Calculated properties

Formula  Space group  System  Theory  Remark  Result
monoclinic HfO₂  P2₁/c  vacancy–N complex (V_{O}–N_{O}), 3-fold Hf-coordinated O site (mean distance 2.08 Å) and 3-fold Hf-coordinated O site (mean distance 2.08 Å), total magnetic moment 0 μB for q = +3 and 1 μB for q = +2, metastable configuration for q = +3  DD-r2SCAN  a lower electronic state was found; one charge is never the lowest (negative U); the host also self-traps holes; such values missed their lab check  vertical photoionization energy (hole release from charge +3) 5.45 eV
tetragonal SrTiO₃  -  Re on the Ti site, μ_tot(q = +1) = 2 μB, μ_tot(q = 0) = 3 μB  r2SCAN meta-GGA  depends on the cell's size; may include a distortion of the host itself; such energies were too low in their lab check  vertical photoionization energy (electron release from charge 0) 1.15 eV; vertical emission energy if radiative (hole capture at charge 0) 1.15 eV
baddeleyite (ZrO₂)  -  Pt on the Zr site, μ_tot(q = +1) = 1 μB, μ_tot(q = 0) = 0 μB  r2SCAN meta-GGA  the host also self-traps holes; such energies were too low in their lab check  vertical photoionization energy (hole release from charge +1) 1.12 eV
wurtzite AlN  P6₃mc  vacancy–Zn complex (V_{N}–Zn_{Al}), μ_tot(q = -1) = 1 μB, μ_tot(q = -2) = 0 μB  DD-r2SCAN  a lower electronic state was found; such values missed their lab check  vertical photoionization energy (electron release from charge -2) 1.39 eV; vertical emission energy if radiative (hole capture at charge -2) 5.26 eV
beta-Ga₂O₃  -  vacancy–N complex (V_{Ga}–N_{O}), CN(Ga site) = 4 O at 1.84 Å on average, CN(O site) = 3 Ga at 1.87 Å on average, total moment 2 μ_B in the 0 charge state and 1 μ_B in the -1 charge state  HISS  one charge is never the lowest (negative U); such values missed their lab check  vertical photoionization energy (electron release from charge -1) 3.55 eV
HfZrO₄  Pc  vacancy–La complex (V_{O}–La_{Zr}), O position, neighbour shell 1 Hf + 2 Zr averaging 2.11 Å, spin moment 1 μB at q = +2, 0 μB at q = +1  r2SCAN meta-GGA  one charge would lose its carrier to a band; the host also self-traps holes; such energies were too low in their lab check  vertical photoionization energy (hole release from charge +2) 0.92 eV
alpha-Al2O3  R-3c  Ga on Al's site next to interstitial H, net spin 0 μB at charge +1 and 1 μB at charge 0, in a metastable form at charge +1  r2SCAN meta-GGA  one charge is never the lowest (negative U); such energies were too low in their lab check  vertical photoionization energy (electron release from charge 0) 6.15 eV; vertical emission energy if radiative (hole capture at charge 0) 1.01 eV
β-Si₃N₄  -  Tc on the Si site, spin state with total moment 0 μB for defect charge -3 and 1 μB for defect charge -4, metastable form of the defect at charge -4  HSE06 hybrid DFT  one charge is never the lowest (negative U); an unsure charge correction; such energies were too low in their lab check  vertical photoionization energy (electron release from charge -4) 1.23 eV; vertical emission energy if radiative (hole capture at charge -4) 4.54 eV
anatase (TiO₂)  -  Bi on the Ti site, μ_tot(q = +1) = 0 μB, μ_tot(q = 0) = 1 μB  HISS  one charge is never the lowest (negative U); such values missed their lab check  vertical photoionization energy (electron release from charge 0) 2.03 eV
cubic Y₂O₃  -  Ni on the Y site, Y site surrounded by 6 O atoms averaging 2.28 Å away, m_tot(q = -2) = 1 μB, m_tot(q = -3) = 0 μB, q = -3 not in its ground-state configuration  HISS  it has rearranged away from the named sites; a lower electronic state was found; one charge would lose its carrier to a band; such values missed their lab check  vertical photoionization energy (electron release from charge -3) 1.30 eV